Simulation summary

crystal	symmetry	method	bulk modulus [GPa]
Cs2LiLaB2O6	Pbcm	DFT-r2SCAN	55
CuIr2La2Si3	Amm2	DFT-r2SCAN	131
Sr2Cu3	P-3m1	r2SCAN+rVV10	36
Zn6SrBa2	P6/mmm	DFT-r2SCAN	34
NiCuO2	C2/m	r2SCAN+U	178
Sr6(BP4O16)(PO4)	I-4c2	DFT-r2SCAN	74
V6CS2	C2/m	DFT-r2SCAN	213
Sn4Cu4Pr3	Immm	DFT-r2SCAN	82
GaZnY3	Cmcm	DFT-r2SCAN	60
SnI2	C2/m	r2SCAN+rVV10	19
Sb16S3	R-3m	r2SCAN+rVV10	40
C18H8N4Se2Te2	P-1	r2SCAN+rVV10	16